{"compound": "TaN(001)/amorphous HfO2/TaN(001) with an excess of 4.8 O atoms nm⁻²", "system": "Ta atom (bonded to 5 N at 2.22 to 2.29 Å; 4.5 Å into the electrode from the electrode's outer plane) in a stack", "method": "LAK ΔSCF on r2SCAN geometries", "remark": "atoms' shifts narrowly missed their lab check; one small model of the interface; the stack has a lower, rebuilt form", "Ta 4f binding-energy shift from gaseous TaF5 (Fermi-level reference for the solid, vacuum-level reference for the gas) [eV]": -12.06, "relative Ta 4f binding energy (mean line inside the electrode set to zero) [eV]": -0.28}
{"compound": "TaN(001)/amorphous SiO2/TaN(001) with an excess of 4.0 O atoms nm⁻²", "system": "Ta atom (bonded to 5 N at 2.08 to 2.24 Å; in the electrode's outer plane) in a stack", "method": "LAK ΔSCF on r2SCAN geometries", "remark": "atoms' shifts narrowly missed their lab check; one small model of the interface", "Ta 4f binding-energy shift from gaseous TaF5 (Fermi-level reference for the solid, vacuum-level reference for the gas) [eV]": -11.62, "relative Ta 4f binding energy (mean line inside the electrode set to zero) [eV]": 0.11}